Simulation summary

When the YPt3/ZnO(000-1) metal-semiconductor junction is calculated with r²SCAN with HSE06 band edges (remark: this method failed its lab check), the n-type barrier height is -0.41 eV and the p-type barrier height is 2.91 eV.
When the Ta2Si/GaAs(001) metal-semiconductor junction is calculated with r²SCAN with HSE06 band edges (remark: this method failed its lab check), the n-type barrier height is 0.48 eV and the p-type barrier height is 0.74 eV.
We ran r²SCAN with HSE06 band edges on the CuS2/Si(001) metal-semiconductor junction (remark: this method failed its lab check) and found that its n-type barrier height is 0.16 eV and its p-type barrier height is 0.96 eV.
We ran r²SCAN+rVV10 with HSE06 band edges on the Ni3B(010)/MgAl2Se4(0001) interface (remark: this method failed a lab check: a barrier's change between two metals on one substrate) and found that its n-type barrier height is 0.34 eV and its p-type barrier height is 1.62 eV.
When monolayer MoSi2N4 on Fe(110) is calculated with r²SCAN+rVV10 with HSE06 band edges (remark: this method failed a lab check: a barrier's change between two contacts, against spectra), the n-type barrier height is 0.327 eV and the p-type barrier height is 2.05 eV.
When Rh(111) on tetragonal zirconia-type HfO2(001) is calculated with r²SCAN+rVV10 with HSE06 band edges, the n-type barrier height is 2.42 eV.
When the TiSi2(111) (Fddd)/SrO(100) interface is calculated with r²SCAN+rVV10 with HSE06 band edges (remark: this method failed a lab check: a barrier's change between two metals on one substrate), the n-type barrier height is 1.46 eV and the p-type barrier height is 3.32 eV.
We ran r²SCAN with HSE06 band edges on the Hf3Rh5/AlGaN2(0001) metal-semiconductor junction (remark: this method failed its lab check) and found that its n-type barrier height is 2.16 eV and its p-type barrier height is 2.02 eV.
We ran r²SCAN with HSE06 band edges on the Y5Si3/Si(001) metal-semiconductor junction, with segregated B (remark: this method failed its lab check) and found that its n-type barrier height is 0.08 eV and its p-type barrier height is 1.04 eV.
When N_Si at the Ti5Si3(10-11)/Si(001) interface (1.69 x 10^14 cm^-2) is calculated with HSE06 hybrid DFT (remark: another sort of site lies lower; an idealized interface; the same calculation in r2SCAN failed its lab check), the n-type SBH is 0.20 eV and the hole barrier height is 0.95 eV.
We ran r²SCAN with HSE06 band edges on the RuB2/Ga2AsSb(001) metal-semiconductor junction (remark: this method failed its lab check) and found that its n-type barrier height is 0.11 eV and its p-type barrier height is 0.30 eV.
We ran r²SCAN+rVV10 with HSE06 band edges on Pb(111) on MgAl2O4(001) (spinel structure) and found that its n-type barrier height is 3.27 eV.
We ran r²SCAN+rVV10 with HSE06 band edges on Rh(111) on brookite-type TiO2(110) and found that its n-type barrier height is 0.65 eV. When Rh on TiO2 (rutile) is measured, the Schottky barrier for electrons is 0.6 eV (n-type, in air).
When the ErMg(110)/cubic La2O3(110) interface is calculated with r²SCAN+rVV10 with HSE06 band edges (remark: this method failed a lab check: a barrier's change between two metals on one substrate; 4f levels left out), the n-type barrier height is 0.82 eV and the p-type barrier height is 4.09 eV.
We ran r²SCAN+rVV10 with HSE06 band edges on the NdHg(100)/monoclinic Ga2O3(100) interface (remark: this method failed a lab check: a barrier's change between two metals on one substrate; 4f levels left out) and found that its n-type barrier height is -0.10 eV and its p-type barrier height is 4.27 eV.
When the ScSi(001)/hexagonal GaN(10-10) interface is calculated with r²SCAN+rVV10 with HSE06 band edges (remark: this method failed a lab check: a barrier's change between two metals on one substrate), the n-type barrier height is 0.81 eV and the p-type barrier height is 2.39 eV.